HSE run on alpha-GeSe, point defect Au_Ge (remark: this charge state isn't settled) finished: Au–Se nearest-neighbour bond length for charge +1 = 2.52 Å, displacement of Au from the lattice site in charge state +1 = 1.36 Å
r²SCAN-D4/SMD//B3LYP-D4 run on the aqueous cleavage of the Ge-Si bond of GeH(SiH3)2-SiH3 (a cluster model of SiGe) by water (helped by NH3), 3 further explicit waters, etchant at 1 mol/L, direct path with no adduct (remark: this method missed its lab check; the change with temperature is unreliable; ωB97M-V's barriers for Ge and SiGe are far above those from measured etch rates) finished: common logarithm of the transition-state theory (TST) rate per bond per second in 1 molar etchant at 80 °C = -13.1
r²SCAN on HSE06 geometries run on rutile SnO2 (P4_2/mnm, no. 136), point defect Pd_Sn, charge +1, spin 1/2, about C2v symmetry, nucleus: Sn with 6 O at 2.06 to 2.07 Å, 3.71 Å from the atom with the most spin, mean of 2 alike finished: N↑ − N↓ in the atom's Voronoi cell = 0.000 electrons
r²SCAN+rVV10 with HSE06 band edges run on zinc blende CdTe (F-43m, no. 216), point defect Ta_Cd, using elemental reference phases for the atomic chemical potentials (remark: not checked against measurements) finished: defect formation energy at mid-gap = 2.37 eV, stable charge state q at midgap E_F = 1 e
r²SCAN run on amorphous Ga-Zn oxide (Ga:Zn = 1:5), O atom (of a hydroxyl; neighbours Ga at 1.90 Å (which has 4 O), Zn at 2.19 Å (4 O), Zn at 2.41 Å (4 O); H at 0.991 Å; 0.99 Å from the defect) at interstitial H (charge +1; as a hydroxyl; nearest metals Zn at 2.4 Å, Ga at 2.5 Å, Zn at 2.6 Å, Zn at 2.6 Å and Zn at 2.8 Å) (remark: such values missed their lab check; a learned potential made the glass; includes a lasting rearrangement of the glass) finished: ¹⁷O quadrupole coupling C_Q (eQV_zz/h) = -4.78 MHz, asymmetry η_Q of the quadrupole coupling tensor = 0.45
TASK run on interstitial O near the interface of amorphous HfO2 on amorphous Al2O3, 0.9 Å into the amorphous HfO2 from interface 1, bonded to 1 Hf + 1 O at charge +2, bonded to 2 Al + 1 Hf at charge -2 (remark: one site in one model; includes a wider rearrangement of the stack; not converged with the cell's size; the same calculation in HSE06 missed its lab check) finished: disproportionation energy U_eff for 2 D^q → D^(q+1) + D^(q−1), q = +1 = 0.21 eV
r²SCAN run on layered hexagonal (held flat) ZnO with Sc on 8.33% of the cation sites and compensating vacancies on 4.17% of the cation sites, stress-free, one quasi-random Zn42Sc4O48 cell (remark: the same calculation in HSE06 missed its lab check) finished: calculated energy band gap (counting any defect levels) = 1.72 eV
r²SCAN with half a core hole run on low-density amorphous structure of InGaZnO4 at 5.24 grams per cubic centimetre, O atom (neighbours Zn at 2.00 Å (which has 4 O), In at 2.05 Å (5 O), In at 2.14 Å (5 O), Zn at 2.18 Å (4 O)), quenched sample no. 8, free of defects, convolved with a 1 eV broadening function, energies calibrated on the observed peak of ZnO (remark: not checked against measurements; a learned potential made the glass) finished: oxygen K-edge photoabsorption cross section at peak 1 of 3 = 0.87 Mb, O K-edge XAS peak cross-section (peak 2 of 3) = 1.08 Mb, O K-edge absorption cross section at the 3rd of 3 peaks = 0.46 Mb
binary-encounter-Bethe (BEB) theory on G0W0 levels//ωB97X-D3(BJ) run on gaseous Sn(NCO)4, name: tetrakis(isocyanato)tin (remark: this method missed its lab check) finished: maximum total electron-impact ionization cross section = 20.3 Å²
ωB97X-D3(BJ) run on gaseous Nb(tBu)Cl4⁻, doublet, anion of: (tert-butyl)tetrachloroniobium finished: least positive Hirshfeld spin population of any chlorine atom = 0.00, maximum Hirshfeld net spin (α − β) at any one chlorine centre = 0.06
r²SCAN+rVV10 run on otherwise clean Si0.5Ge0.5(001)-2×1, strained to the lattice of Si (−2.0%), reaction Ge2H5* → GeH2* + GeH3* (decomposition of an adsorbed fragment; the group's GeH3 moves to a surface Si atom that is three or more bonds from its site, and its Ge atom bonds to a surface Ge atom that is two bonds from its site) at the two atoms of one dimer (Si-Ge2H5 and Si-H), 2.36 nm² cell (remark: this method missed its lab check on barriers; a bare dimer is flat rather than buckled in some state; a state with two lone dangling bonds may have a lower, spin-polarized form; one random arrangement of the alloy; other bonds change too; the forward barrier counts from a state in which a bond has already changed; the surface rearranged as it relaxed) finished: activation energy from the start of the reaction path = 1.54 eV, reverse barrier from an intermediate = 0.50 eV
RPBE//r²SCAN+rVV10 run on Ge(100)-(2×1), with one Cl on each dimer atom, after adsorbing 6.3 O per nm², 1.28 nm² cell (remark: a rebuilt layer, which a real surface needn't reach; r2SCAN+rVV10 missed its lab check on level shifts) finished: change in the vacuum level from the unmodified surface, with potentials aligned deep in the slab = -0.03 eV